formula; space group; theory; E_f [eV atom⁻¹]
Pd₂Zn; I4/mmm, no. 139; PBEsol; -0.4
CuHgAlBr6; P1; r2SCAN+D4; -0.8
Nb₃AsTe₃; P6₃/m, no. 176; r2SCAN; -0.6
KInBr₃; R3̄, no. 148; optB86b-vdW; -1.1
RbBiTi₂O₆; P4mm, no. 99; PBEsol; -2.5
KC₂N₃; Cmcm, no. 63; HSE06+D3; -0.2
LiAs₃O₄Cl₂; P1, no. 1; r2SCAN+rVV10; -1.4
Rh₂ZrGa; Fm3̄m, no. 225; r2SCAN; -0.9